## Co-Al-Cu compound Co2Al2Cu3 (No. 107)
PBEsol+DMFT results
largest lasting magnetic moment of any d shell in the paramagnetic regime: 1.141 μ_B
largest unscreened (instantaneous) d-shell local moment: 1.670 μ_B
QP mass enhancement: 2.888